Simulation summary

[DFT-r2SCAN] tetragonal rutile tin dioxide, substitutional aluminum impurity at the tin site (AlSn), uncharged, spin magnetic moment 1 μB (remark: sensitive to a small gap between the defect's levels): k_stretch(Al–O) for the 4 nearest O atoms = 3.2 eV/Å², k_stretch(Al–O) for the 5th–6th nearest O = 3.4 eV/Å²
[r2SCAN-D4//ωB97X-D3(BJ)] gas-phase formation of WH3Br2 and HBr from WH2Br3 and H2 by protonolysis (remark: the same calculation in ωB97M-V missed its lab check on transition metals' reaction enthalpies; strong spin-orbit coupling is left out): ΔH_rxn at 298 K = 113.2 kJ mol⁻¹
[DFT-r2SCAN] O substituted for the threefold N of a dangling bond backed by two Si and one Ga, near the interface of Si3N4 with the polar faces of GaN, interface 1, GaN (0001) (Ga face)/amorphous Si3N4, d = 1.3 Å into the Si3N4 (remark: one site in one model; shallow levels aren't counted): sole stable charge state within the GaN band gap = 0.00 e
[DFT-r2SCAN] Cu2Al3 (P-3m1, #164), freestanding 0.5 nm thick membrane with (0001) surface orientation, made, 5 atomic planes, both surfaces ending in Al 0.95 Å above the adjacent Cu plane as cut, current in the [11-20] direction at 300 K, from atomic-sphere projections: relative contribution of atomic layer 1 from the top (aluminum) to the ballistic conductance = 17.1 %, relative contribution of atomic layer 2 from the top (copper) to the ballistic conductance = 29.0 %, relative contribution of atomic layer 3 from the top (aluminum) to the ballistic conductance = 7.9 %